Computed values

## CHCCC(a) → CHC(a) + C2(a) on the ruthenium (0001) surface
r²SCAN+rVV10//rev-vdW-DF2 results
remark: not checked against measurements
reaction energy with each species adsorbed separately: -0.32 eV